First-principles data

PET-OMat-S (machine-learned potential) gives HfCoGe2 (space group P4/nmm) a bulk modulus B of 131 GPa.

PET-MAD-S 1.6 (machine-learned potential) predicts that Nb3Ti3Ge2Si (space group P-62m) has a bulk modulus B of 156 GPa.

MACE-MPA-0 (machine-learned potential) gives GaAl2C (space group P63/mmc) a bulk modulus B of 85 GPa.

PET-OMAD-S (machine-learned potential) gives LaPt2ScZn (space group I-4m2) a bulk modulus B of 104 GPa.

BEEF-vdW gives Sr4CaCdN2Bi2 (space group P4/mmm) a bulk modulus B of 44 GPa.

PET-OMat-S (machine-learned potential) gives AlGaInTe3 (space group C2/m) a bulk modulus B of 34 GPa.

MACE-MPA-0 (machine-learned potential) predicts that CaNi4Sn6 (space group I-42m) has a bulk modulus B of 80 GPa.

PBEsol gives AlB3Ga2N6 (space group P31m) a bulk modulus B of 248 GPa.

MACE-MPA-0 (machine-learned potential) gives PdCu19 (space group P4/mmm) a bulk modulus B of 134 GPa.

PBEsol predicts that AuTaZn2 (space group Cmmm) has a bulk modulus B of 159 GPa.

r2SCAN predicts that ScCuSe2 (space group P3m1) has a bulk modulus B of 76 GPa.

PBEsol predicts that Ba2CoN2 (space group C2/m) has a bulk modulus B of 44 GPa.

MACE-MPA-0 (machine-learned potential) gives CoCu7Pd (space group Imm2) a bulk modulus B of 141 GPa.

PBEsol gives C4N2H12Cl (space group P2_1/c) a bulk modulus B of 11 GPa.

PBEsol gives BaMnPtO6 (space group P312) a bulk modulus B of 100 GPa.

MACE-MPA-0 (machine-learned potential) gives Ga5MgO8 (space group F-43m) a bulk modulus B of 141 GPa.

r2SCAN gives Co2V2Zn (space group P4/mbm) a bulk modulus B of 205 GPa.

PBEsol gives Ir4Ni (space group R-3m) a bulk modulus B of 353 GPa.

SevenNet-0 (machine-learned potential) gives AuNiPdZn3 (space group I4/mmm) (remark: doubtful: it relaxed to a cell whose proportions differ from the given one's by over 8%) a bulk modulus B of 132 GPa.

PET-MAD-S 1.6 (machine-learned potential) gives F6FrNb (space group R-3) a bulk modulus B of 16 GPa.

PBEsol predicts that CdSe4Zn (space group P2_1/c) has a bulk modulus B of 64 GPa.

MACE-MPA-0 (machine-learned potential) predicts that Cl6InNiRb (space group P312) has a bulk modulus B of 16 GPa.

PET-OMat-S (machine-learned potential) gives CGe5PbSi4Sn (space group R3) a bulk modulus B of 65 GPa.

PBEsol gives Co3Cu6TiZr2 (space group Fmmm) a bulk modulus B of 174 GPa.